Formula & Symmetry & Case & Method & Remark & Result \\
\hline
Ni₂Mn & #12 & - & PBEsol+SOC & not the ground state & density of electronic states g(E) within roughly 0.2 eV on either side of the Fermi level 1.071 states/eV per atom; largest local magnetic moment (spin contribution) 3.291 μB; maximum absolute site-resolved orbital moment m_orb 0.044 μB \\
ZnPdHfSi₂ & #119 & - & optB88-vdW & - & density of electronic states g(E) within roughly 0.2 eV on either side of the Fermi level 0.313 states/eV per atom \\
Pd₄Cr & #87 & - & r²SCAN+rVV10 & not the ground state & density of electronic states g(E) within roughly 0.2 eV on either side of the Fermi level 1.174 states/eV per atom; spin polarization near the Fermi level 70.54 %; largest local magnetic moment (spin contribution) 3.491 μB \\
MoV₂Ti & #216 & - & LDA & - & density of electronic states g(E) within roughly 0.2 eV on either side of the Fermi level 1.703 states/eV per atom; average band velocity magnitude at E_F 3.735 10⁵ m/s \\
PtCd2 & Cmcm & - & HISS & - & density of electronic states g(E) within roughly 0.2 eV on either side of the Fermi level 0.265 states/eV per atom \\
platinum monoboride & #63 & in the NiB lattice & LDA & - & density of electronic states g(E) within roughly 0.2 eV on either side of the Fermi level 0.164 states/eV per atom; average band velocity magnitude at E_F 9.295 10⁵ m/s \\
BaAs₂InS₄ & #23 & - & PBEsol & - & density of electronic states g(E) within roughly 0.2 eV on either side of the Fermi level 0.203 states/eV per atom \\
C49 hafnium digermanide & - & +0.75% biaxial strain parallel to (001) & r²SCAN & - & density of electronic states g(E) within roughly 0.2 eV on either side of the Fermi level 0.275 states/eV per atom; strain-induced change in total energy 1.289 meV atom⁻¹; ⟨σ_∥⟩ (tension positive) 1.517 GPa \\